trigonal Zn₆S₃Se₂Te [P3m1] (biaxially strained by +0.75% in the (0001) plane) was studied in DFT (PBEsol) (remark: without LO-TO splitting), where its highest zone-center phonon equals 325 cm⁻¹.